Relaxed structures from a DFT study of Si on C's site near the interface of nitrided SiO2 on 4H-SiC(11-20)

They can include metastable forms and reference structures, such as a clean host or a free molecule. Learned potentials proposed many of the starting structures, and made any amorphous part.

A periodic cell (C67H4N12O60Si108, charge +2), relaxed in r2SCAN:
251
Lattice="10.6618 0 0 0 10.0772 0 0.2082 1.0451 27.3764" pbc="T T T"
Si 2.63 0.182 0.532
C 2.723 2.136 0.517
Si 0.946 2.885 0.587
Si 9.945 5.388 0.639
Si 6.207 7.821 0.648
Si 8.02 0.407 0.683
Si 6.271 2.858 0.744
Si 4.593 5.288 0.714
Si 0.926 7.85 0.714
C 6.306 9.695 0.665
N 0.869 4.645 0.823
N 4.628 7.042 0.818
N 1.004 9.611 0.821
N 7.853 2.155 0.889
N 6.212 4.609 0.871
N 10.007 7.142 0.869
Si 0.069 0.249 2.125
C 0.039 2.134 2.102
Si 3.581 2.751 2.145
Si 8.911 2.784 2.142
C 8.932 4.674 2.1
C 7.204 7.177 2.116
Si 3.645 7.76 2.087
Si 8.975 7.809 2.129
C 3.618 9.666 2.078
C 8.961 9.706 2.131
Si 5.378 0.274 2.152
C 5.348 2.155 2.219
C 3.581 4.648 2.173
Si 1.816 5.274 2.158
Si 7.164 5.29 2.161
C 1.874 7.159 2.175
Si 2.707 0.248 3.631
C 4.522 7.175 3.646
Si 8.079 0.261 3.701
C 2.683 2.121 3.671
C 8.068 2.161 3.733
Si 0.911 2.758 3.682
Si 6.272 2.775 3.734
C 0.93 4.65 3.718
C 6.282 4.675 3.739
Si 4.483 5.262 3.715
Si 9.815 5.282 3.692
C 9.831 7.184 3.713
Si 0.947 7.804 3.686
Si 6.307 7.813 3.67
C 0.939 9.69 3.711
C 6.292 9.697 3.699
Si 3.537 7.908 5.002
Si 5.411 0.261 5.229
Si 3.583 2.702 5.226
C 3.577 4.569 5.228
C 7.202 7.183 5.234
C 3.606 9.749 5.213
Si 0.08 0.252 5.259
C 0.062 2.143 5.258
C 5.387 2.139 5.269
Si 8.95 2.774 5.266
C 8.943 4.663 5.259
Si 1.817 5.254 5.257
Si 7.16 5.276 5.273
C 1.823 7.168 5.254
Si 9.002 7.82 5.253
C 8.957 9.701 5.261
Si 8.115 0.293 6.812
C 2.719 2.127 6.814
C 8.084 2.156 6.823
Si 6.29 2.724 6.817
Si 0.943 2.76 6.812
C 6.305 4.605 6.819
C 0.944 4.656 6.819
Si 4.454 4.988 6.818
Si 9.828 5.284 6.812
Si 4.481 7.16 6.839
C 9.844 7.183 6.816
Si 0.97 7.81 6.82
Si 6.566 7.955 6.792
C 0.951 9.689 6.822
C 6.318 9.768 6.804
Si 2.721 10.321 6.812
C 0.063 2.143 8.365
C 5.385 2.141 8.361
Si 3.585 2.711 8.403
Si 8.946 2.77 8.381
C 3.578 4.577 8.41
C 8.94 4.66 8.362
Si 1.819 5.26 8.38
Si 7.156 5.273 8.365
C 1.81 7.17 8.387
C 7.182 7.179 8.366
Si 8.993 7.818 8.374
C 8.953 9.698 8.364
C 3.596 9.754 8.405
Si 0.076 10.329 8.385
Si 5.4 10.34 8.379
Si 3.524 7.909 8.646
C 8.046 2.146 9.917
Si 0.922 2.76 9.933
Si 6.265 2.771 9.908
C 0.93 4.648 9.916
C 6.268 4.666 9.905
Si 4.484 5.27 9.932
Si 9.812 5.274 9.924
C 9.828 7.171 9.914
Si 6.288 7.816 9.932
C 0.942 9.689 9.942
C 6.281 9.694 9.896
Si 8.063 10.331 9.923
C 2.698 2.139 9.957
C 4.509 7.178 10.022
Si 0.937 7.805 9.952
Si 2.708 10.348 9.978
C 5.381 2.156 11.436
C 7.176 7.187 11.443
Si 5.398 10.333 11.448
C 10.699 2.135 11.463
Si 3.588 2.772 11.5
Si 8.916 2.752 11.489
C 8.918 4.646 11.463
C 3.614 4.662 11.466
Si 1.826 5.268 11.464
Si 7.145 5.29 11.465
C 1.846 7.177 11.451
Si 8.958 7.809 11.469
C 3.61 9.7 11.496
C 8.938 9.697 11.459
Si 10.713 10.318 11.513
Si 3.629 7.804 11.557
Si 0.888 2.727 13.045
Si 6.25 2.777 13.007
C 0.927 4.63 13
C 6.264 4.667 13.033
Si 4.479 5.295 13.042
Si 9.839 5.286 12.99
C 9.884 7.176 12.982
Si 0.988 7.796 13.021
Si 6.315 7.805 13.022
C 6.29 9.697 12.974
Si 8.065 10.306 13.043
C 8.017 2.132 13.057
C 2.664 2.152 13.07
C 4.552 7.177 13.085
C 0.947 9.683 13.099
Si 2.702 10.348 13.057
N 10.569 2.008 14.344
N 5.223 2.145 14.271
N 3.487 4.628 14.338
N 2.011 7.11 14.269
N 7.325 7.141 14.3
Si 1.879 5.373 14.448
N 9.009 9.583 14.364
Si 5.347 10.461 14.411
Si 3.644 2.877 14.511
Si 7.239 5.379 14.498
Si 8.933 7.822 14.478
C 3.646 9.696 14.524
Si 8.987 2.771 14.569
C 8.995 4.672 14.566
Si 3.583 7.83 14.551
Si 10.597 10.334 14.599
H 3.148 10.059 15.434
O 6.359 10.105 15.599
H 8.398 2.266 15.825
O 6.448 4.92 15.82
O 0.912 5.149 15.751
O 9.649 7.11 15.77
O 3.152 2.515 16.026
Si 9.975 5.497 15.954
O 4.17 7.319 15.962
O 0.449 9.879 16.088
O 4.161 4.677 17.145
Si 6.414 10.011 17.19
Si 5.744 5.04 17.26
O 9.524 5.035 17.427
Si 3.343 3.318 17.451
Si 4.655 7.59 17.485
O 7.801 9.333 17.588
O 5.158 9.114 17.651
Si 0.544 9.957 17.732
O 6.423 1.414 17.776
O 5.863 6.557 17.783
O 0.395 1.435 18.107
O 1.898 3.576 18.088
O 6.421 3.989 18.267
O 1.973 9.414 18.251
O 4.232 2.498 18.533
O 3.449 7.322 18.517
O 10.097 9.125 18.581
Si 5.843 2.555 18.737
Si 0.945 2.644 19.012
Si 9.87 5.002 19.013
Si 8.542 9.262 19.02
O 0.427 6.035 19.316
Si 2.746 8.509 19.36
O 10.324 3.515 19.456
O 7.893 7.998 19.784
O 8.612 5.465 19.926
O 8.277 10.568 19.95
O 3.931 9.343 20.066
O 1.835 2.113 20.245
O 6.322 2.312 20.24
O 1.773 7.917 20.508
Si 0.659 6.782 20.742
Si 8.43 6.848 20.773
Si 7.221 1.181 20.974
O 9.896 7.386 21.24
Si 4.567 9.777 21.48
O 6.155 10.126 21.463
Si 2.361 1.815 21.726
O 3.761 1.038 21.873
O 1.052 5.699 21.888
O 7.456 6.621 22.032
O 8.073 1.933 22.134
O 1.177 0.958 22.441
O 4.3 8.565 22.521
O 2.629 3.167 22.583
O 9.7 4.094 22.628
O 7.015 4.2 22.928
Si 8.341 3.264 23.023
Si 0.197 5.134 23.144
Si 6.837 5.775 23.277
O 5.303 6.285 23.552
Si 4.946 7.863 23.814
O 10.189 6.341 23.957
O 6.395 8.526 24.034
Si 1.031 10.83 24.032
Si 2.32 3.376 24.152
O 1.213 4.529 24.243
O 10.149 10.705 24.424
O 1.913 9.566 24.487
O 8.603 2.791 24.565
O 7.684 5.973 24.66
O 1.67 2.038 24.793
O 3.621 3.722 25.04
O 8.907 8.25 25.006
O 7.574 10.52 25.005
Si 9.097 6.647 25.075
O 4.023 8.205 25.121
Si 7.454 8.928 25.148
Si 8.911 1.331 25.163
Si 2.859 9.158 25.718
Si 4.053 3.987 26.558
O 9.524 6.121 26.558
O 6.955 8.39 26.593
O 3.395 10.481 26.579
H 0.397 3.612 26.743
O 9.189 1.317 26.761
O 5.601 3.469 26.805
O 4.116 5.614 26.799
O 1.896 8.364 26.764
H 5.981 11.088 27.146

A periodic cell (C67H4N12O60Si108, charge +3, net moment 1 μB), relaxed in r2SCAN:
251
Lattice="10.6618 0 0 0 10.0772 0 0.2082 1.0451 27.3764" pbc="T T T"
Si 2.618 0.185 0.526
C 2.714 2.138 0.518
Si 0.936 2.888 0.583
Si 9.932 5.388 0.638
Si 8.009 0.412 0.681
Si 6.261 2.862 0.743
Si 4.58 5.284 0.727
Si 6.197 7.83 0.661
Si 0.91 7.853 0.709
C 6.293 9.7 0.671
N 0.859 4.648 0.826
N 0.994 9.613 0.824
N 7.841 2.158 0.893
N 6.2 4.613 0.88
N 4.618 7.043 0.871
N 9.993 7.143 0.876
Si 0.053 0.254 2.12
C 0.028 2.138 2.102
Si 3.57 2.751 2.143
Si 8.9 2.787 2.142
C 8.921 4.676 2.105
C 7.186 7.181 2.131
Si 3.612 7.774 2.104
Si 8.957 7.814 2.131
C 3.605 9.67 2.089
C 8.947 9.709 2.134
Si 5.368 0.278 2.157
C 5.338 2.158 2.224
C 3.569 4.65 2.183
Si 1.802 5.274 2.159
Si 7.154 5.292 2.166
C 1.853 7.162 2.186
Si 2.688 0.258 3.627
Si 8.069 0.263 3.703
C 2.672 2.125 3.673
C 8.06 2.163 3.737
Si 0.9 2.76 3.679
Si 6.264 2.775 3.735
C 0.919 4.652 3.72
C 6.273 4.675 3.745
Si 4.474 5.252 3.723
Si 9.803 5.283 3.691
C 4.507 7.171 3.704
C 9.804 7.185 3.716
Si 0.91 7.809 3.682
Si 6.298 7.819 3.689
C 0.923 9.694 3.711
C 6.28 9.698 3.706
Si 3.452 7.935 5.007
Si 5.406 0.259 5.236
Si 3.576 2.701 5.226
C 3.568 4.569 5.232
C 1.784 7.169 5.247
C 7.189 7.181 5.249
C 3.59 9.758 5.218
Si 0.066 0.257 5.257
C 0.056 2.146 5.26
C 5.381 2.137 5.275
Si 8.944 2.775 5.267
C 8.939 4.664 5.262
Si 1.808 5.254 5.253
Si 7.158 5.273 5.275
Si 8.985 7.821 5.26
C 8.948 9.701 5.264
Si 8.112 0.293 6.815
C 2.714 2.132 6.816
C 8.086 2.155 6.826
Si 6.295 2.722 6.818
Si 0.938 2.763 6.81
C 6.311 4.598 6.823
C 0.941 4.658 6.818
Si 4.471 4.978 6.808
Si 9.825 5.284 6.81
Si 4.495 7.151 6.797
C 9.836 7.183 6.819
Si 0.942 7.817 6.81
Si 6.561 7.948 6.829
C 0.944 9.693 6.82
C 6.319 9.768 6.81
Si 2.705 10.334 6.805
C 0.065 2.145 8.365
C 5.389 2.142 8.363
Si 3.592 2.711 8.395
Si 8.949 2.771 8.38
C 3.584 4.58 8.403
C 8.947 4.659 8.363
Si 1.825 5.254 8.369
Si 7.168 5.273 8.364
C 1.827 7.168 8.362
C 7.216 7.18 8.381
Si 8.998 7.817 8.381
C 8.958 9.699 8.366
C 3.602 9.754 8.387
Si 0.072 10.334 8.381
Si 5.414 10.345 8.376
Si 3.484 7.942 8.647
C 8.053 2.148 9.918
Si 0.928 2.759 9.928
Si 6.273 2.772 9.908
C 0.942 4.649 9.912
C 6.278 4.667 9.904
Si 4.495 5.262 9.916
Si 9.823 5.271 9.919
C 9.853 7.17 9.91
Si 6.312 7.82 9.924
C 0.952 9.692 9.935
C 6.289 9.696 9.894
Si 8.072 10.334 9.921
C 2.709 2.141 9.952
C 4.52 7.176 9.954
Si 0.94 7.816 9.963
Si 2.711 10.356 9.981
C 5.393 2.157 11.436
C 1.864 7.176 11.439
C 7.19 7.186 11.437
Si 5.415 10.337 11.447
C 10.712 2.137 11.461
Si 3.602 2.772 11.498
Si 8.925 2.753 11.489
C 8.932 4.648 11.46
C 3.627 4.664 11.456
Si 1.838 5.264 11.458
Si 7.157 5.289 11.463
Si 3.635 7.815 11.545
Si 8.974 7.812 11.47
C 3.622 9.701 11.485
C 8.951 9.697 11.455
Si 10.722 10.323 11.516
Si 0.901 2.727 13.045
Si 6.263 2.778 13.008
C 0.942 4.632 12.995
C 6.279 4.668 13.03
Si 4.496 5.291 13.034
Si 9.85 5.284 12.99
C 9.9 7.176 12.977
Si 1.001 7.801 13.026
Si 6.336 7.809 13.018
C 6.305 9.698 12.97
Si 8.078 10.311 13.046
C 8.032 2.133 13.058
C 2.681 2.155 13.066
C 4.568 7.177 13.052
C 0.962 9.685 13.093
Si 2.716 10.353 13.061
N 10.584 2.009 14.342
N 5.238 2.146 14.27
N 3.504 4.63 14.328
N 2.033 7.111 14.256
N 7.341 7.141 14.294
Si 1.897 5.372 14.447
N 9.028 9.582 14.357
Si 5.368 10.464 14.415
Si 3.661 2.879 14.517
Si 7.252 5.377 14.503
Si 3.603 7.832 14.541
Si 8.946 7.823 14.486
C 3.665 9.696 14.519
Si 9.002 2.773 14.573
C 9.011 4.673 14.566
Si 10.614 10.338 14.61
H 3.169 10.051 15.434
O 6.388 10.104 15.59
O 0.929 5.155 15.745
H 8.412 2.262 15.826
O 6.456 4.921 15.818
O 9.669 7.111 15.767
O 4.208 7.305 15.932
O 3.159 2.516 16.022
Si 9.991 5.497 15.961
O 0.466 9.871 16.087
O 4.167 4.673 17.136
Si 6.423 10.01 17.188
Si 5.749 5.036 17.264
O 9.531 5.035 17.425
Si 3.346 3.317 17.457
Si 4.662 7.586 17.471
O 5.157 9.113 17.62
O 7.807 9.33 17.589
Si 0.551 9.958 17.741
O 6.42 1.415 17.764
O 5.868 6.555 17.781
O 0.392 1.44 18.09
O 1.898 3.574 18.083
O 6.427 3.983 18.265
O 1.982 9.427 18.26
O 4.235 2.497 18.535
O 3.437 7.321 18.476
O 10.102 9.123 18.578
Si 5.846 2.55 18.739
Si 0.941 2.643 19.008
Si 9.869 5 19.018
Si 8.547 9.259 19.025
O 0.427 6.029 19.317
O 10.318 3.511 19.45
Si 2.754 8.499 19.354
O 7.894 7.994 19.782
O 8.608 5.463 19.924
O 8.281 10.565 19.952
O 3.961 9.303 20.058
O 1.824 2.105 20.241
O 6.326 2.302 20.238
O 1.78 7.906 20.499
Si 0.66 6.778 20.743
Si 8.429 6.846 20.775
Si 7.223 1.174 20.979
O 9.897 7.384 21.238
Si 4.571 9.765 21.477
O 6.158 10.119 21.468
Si 2.356 1.807 21.72
O 3.753 1.025 21.844
O 1.049 5.698 21.893
O 7.454 6.619 22.034
O 8.072 1.929 22.138
O 1.173 0.952 22.443
O 4.292 8.569 22.532
O 2.63 3.156 22.582
O 9.689 4.099 22.631
O 7.005 4.196 22.929
Si 8.334 3.263 23.024
Si 0.189 5.135 23.146
Si 6.831 5.771 23.275
O 5.297 6.282 23.555
Si 4.941 7.86 23.818
O 10.189 6.344 23.967
O 6.39 8.522 24.042
Si 1.025 10.826 24.032
Si 2.313 3.37 24.148
O 1.203 4.52 24.242
O 10.143 10.701 24.432
O 1.902 9.56 24.493
O 8.595 2.788 24.567
O 7.677 5.969 24.66
O 1.67 2.03 24.796
O 3.61 3.728 25.041
O 8.894 8.246 25.036
O 7.566 10.517 25.028
Si 9.088 6.643 25.077
O 4.022 8.2 25.134
Si 8.904 1.329 25.165
Si 7.441 8.924 25.161
Si 2.853 9.152 25.717
Si 4.043 3.994 26.554
O 9.51 6.113 26.564
O 6.919 8.387 26.605
O 3.39 10.474 26.589
H 0.386 3.615 26.74
O 9.185 1.322 26.767
O 5.59 3.475 26.808
O 4.103 5.621 26.81
O 1.894 8.361 26.774
H 5.968 11.089 27.15

A periodic cell (C67H4N12O60Si108, charge +2, net moment 2 μB), relaxed in r2SCAN:
251
Lattice="10.6618 0 0 0 10.0772 0 0.2082 1.0451 27.3764" pbc="T T T"
Si 2.628 0.183 0.54
C 2.723 2.138 0.524
Si 0.945 2.887 0.593
Si 9.943 5.388 0.645
Si 8.018 0.41 0.69
Si 4.59 5.285 0.733
Si 6.206 7.826 0.666
Si 0.923 7.852 0.72
C 6.303 9.698 0.674
Si 6.269 2.86 0.75
N 0.87 4.647 0.829
N 1.003 9.612 0.825
N 7.851 2.157 0.894
N 6.21 4.611 0.88
N 4.628 7.043 0.863
N 10.004 7.143 0.874
Si 0.066 0.251 2.129
C 0.037 2.136 2.106
Si 8.909 2.785 2.148
C 8.931 4.675 2.106
C 7.199 7.178 2.128
Si 3.631 7.769 2.112
Si 8.972 7.81 2.137
C 3.616 9.668 2.091
C 8.958 9.707 2.136
Si 5.378 0.275 2.163
C 5.347 2.156 2.225
Si 3.58 2.751 2.153
C 3.58 4.649 2.186
Si 1.814 5.274 2.166
Si 7.164 5.291 2.171
C 1.868 7.16 2.186
Si 2.699 0.255 3.637
Si 8.077 0.26 3.709
C 2.682 2.124 3.676
C 8.068 2.161 3.738
Si 0.91 2.759 3.687
Si 6.273 2.773 3.74
C 0.93 4.651 3.723
C 6.283 4.673 3.746
Si 4.485 5.255 3.73
Si 9.816 5.283 3.698
C 4.518 7.172 3.7
C 9.826 7.185 3.714
Si 0.929 7.806 3.689
Si 6.311 7.814 3.692
C 0.935 9.692 3.713
C 6.289 9.696 3.707
Si 3.476 7.929 5.016
Si 5.413 0.256 5.24
Si 3.585 2.702 5.232
C 3.578 4.57 5.235
C 7.215 7.18 5.238
C 3.598 9.755 5.22
Si 0.072 0.253 5.262
C 0.063 2.143 5.261
C 5.388 2.135 5.274
Si 8.951 2.773 5.271
C 8.947 4.661 5.262
Si 1.819 5.254 5.261
Si 7.168 5.273 5.278
C 1.8 7.169 5.254
Si 8.995 7.815 5.255
C 8.957 9.698 5.263
Si 8.112 0.286 6.815
C 2.718 2.13 6.816
C 8.089 2.15 6.825
Si 6.301 2.719 6.82
Si 0.943 2.761 6.813
C 6.315 4.592 6.822
C 0.946 4.657 6.819
Si 4.48 4.981 6.818
Si 9.83 5.283 6.814
Si 4.5 7.153 6.824
C 9.839 7.182 6.818
Si 0.946 7.812 6.819
Si 6.56 7.937 6.805
C 0.948 9.691 6.822
C 6.323 9.763 6.807
Si 2.71 10.331 6.812
C 0.065 2.143 8.365
C 5.388 2.138 8.36
Si 3.591 2.712 8.398
Si 8.95 2.769 8.379
C 3.583 4.58 8.404
C 8.947 4.657 8.362
Si 1.823 5.26 8.376
Si 7.168 5.271 8.364
C 1.801 7.17 8.381
C 7.208 7.177 8.374
Si 8.992 7.812 8.378
C 8.957 9.696 8.365
C 3.595 9.756 8.395
Si 0.071 10.33 8.384
Si 5.406 10.337 8.373
Si 3.475 7.93 8.63
C 8.049 2.145 9.915
Si 0.926 2.761 9.929
Si 6.269 2.769 9.905
C 0.935 4.649 9.913
C 6.273 4.664 9.902
Si 4.491 5.264 9.918
Si 9.819 5.274 9.921
C 9.835 7.171 9.916
Si 6.298 7.815 9.915
C 0.944 9.691 9.939
C 6.283 9.693 9.892
Si 8.065 10.33 9.918
C 2.702 2.141 9.952
C 4.511 7.177 9.963
Si 0.928 7.808 9.953
Si 2.705 10.354 9.974
C 5.384 2.156 11.433
C 1.85 7.178 11.441
C 7.176 7.188 11.434
Si 5.404 10.334 11.441
C 10.703 2.136 11.459
Si 3.594 2.773 11.494
Si 8.918 2.752 11.486
C 8.922 4.647 11.459
C 3.619 4.664 11.456
Si 1.831 5.268 11.457
Si 7.149 5.29 11.46
Si 3.625 7.81 11.533
Si 8.96 7.81 11.463
C 3.613 9.701 11.484
C 8.94 9.698 11.456
Si 10.713 10.32 11.509
Si 0.89 2.728 13.04
Si 6.253 2.778 13.003
C 0.931 4.632 12.994
C 6.267 4.668 13.029
Si 4.484 5.294 13.03
Si 9.842 5.287 12.985
C 9.886 7.177 12.977
Si 0.99 7.798 13.014
Si 6.321 7.807 13.01
C 6.293 9.699 12.969
Si 2.704 10.349 13.05
Si 8.069 10.308 13.039
C 8.021 2.133 13.055
C 2.668 2.153 13.064
C 4.555 7.178 13.055
C 0.951 9.685 13.094
N 10.572 2.01 14.34
N 5.226 2.147 14.267
N 3.491 4.631 14.329
N 2.016 7.112 14.26
N 7.326 7.143 14.292
Si 1.883 5.375 14.441
N 9.012 9.585 14.36
Si 5.352 10.463 14.404
Si 3.648 2.879 14.506
Si 7.242 5.381 14.493
Si 3.588 7.831 14.531
Si 8.935 7.825 14.472
C 3.652 9.695 14.515
Si 8.99 2.773 14.565
C 8.998 4.674 14.562
Si 10.599 10.336 14.596
H 3.151 10.053 15.425
O 6.366 10.113 15.593
O 0.916 5.154 15.745
H 8.402 2.269 15.823
O 6.451 4.924 15.817
O 9.65 7.113 15.765
Si 9.977 5.5 15.949
O 4.19 7.311 15.933
O 3.151 2.518 16.02
O 0.452 9.881 16.086
O 4.159 4.678 17.139
Si 6.41 10.012 17.184
Si 5.742 5.041 17.255
Si 3.339 3.32 17.447
O 9.525 5.041 17.423
Si 4.651 7.589 17.463
O 5.148 9.115 17.629
O 7.793 9.332 17.589
Si 0.541 9.963 17.731
O 6.415 1.413 17.776
O 5.856 6.559 17.781
O 0.386 1.441 18.102
O 1.895 3.577 18.085
O 6.418 3.989 18.263
O 1.971 9.431 18.26
O 4.227 2.501 18.532
O 3.432 7.326 18.481
O 10.093 9.129 18.577
Si 5.838 2.557 18.735
Si 0.938 2.649 19.009
Si 9.867 5.007 19.009
Si 8.538 9.266 19.02
O 0.425 6.036 19.315
Si 2.747 8.506 19.35
O 10.318 3.52 19.452
O 7.891 8.004 19.788
O 8.609 5.471 19.923
O 8.275 10.573 19.949
O 3.948 9.315 20.06
O 1.821 2.118 20.248
O 6.319 2.314 20.239
O 1.777 7.912 20.501
Si 0.658 6.783 20.74
Si 8.429 6.852 20.773
Si 7.218 1.184 20.973
O 9.897 7.389 21.238
Si 4.567 9.772 21.475
O 6.154 10.129 21.463
Si 2.355 1.816 21.725
O 3.752 1.031 21.85
O 1.048 5.702 21.89
O 7.457 6.623 22.035
O 8.069 1.937 22.133
O 1.173 0.96 22.448
O 4.298 8.571 22.528
O 2.635 3.162 22.589
O 9.693 4.1 22.631
O 7.01 4.202 22.932
Si 8.337 3.266 23.025
Si 0.192 5.139 23.146
Si 6.836 5.778 23.28
O 5.302 6.288 23.555
Si 4.946 7.866 23.82
O 10.188 6.347 23.963
O 6.395 8.527 24.04
Si 1.029 10.832 24.039
Si 2.318 3.378 24.156
O 1.209 4.529 24.241
O 10.147 10.705 24.432
O 1.912 9.569 24.494
O 8.599 2.789 24.566
O 7.683 5.974 24.663
O 1.669 2.04 24.799
O 3.615 3.732 25.048
O 8.899 8.25 25.029
O 7.57 10.52 25.017
Si 9.095 6.647 25.083
O 4.024 8.208 25.129
Si 8.907 1.331 25.169
Si 7.446 8.928 25.162
Si 2.858 9.16 25.725
Si 4.05 3.993 26.566
O 9.523 6.117 26.564
O 6.928 8.391 26.602
O 3.397 10.481 26.589
H 0.398 3.616 26.747
O 9.186 1.321 26.767
O 5.599 3.475 26.81
O 4.113 5.62 26.812
O 1.897 8.365 26.772
H 5.977 11.089 27.156
